DFT results

Compound	Symmetry	System	Theory	Aluminum-27 nuclear quadrupole coupling eQV_zz/h [MHz]	∫(ρ↑ − ρ↓) dV over the atom's Voronoi cell [electrons]
wurtzite AlN	P6₃mc	Au-on-Al substitution, charge +2, spin 1, about C3v symmetry, nucleus: Al with 4 N at 1.87 to 1.96 Å, 3.11 Å from the atom with the most spin, mean of 3 alike	PBEsol on HSE06 geometries	5.71	0.003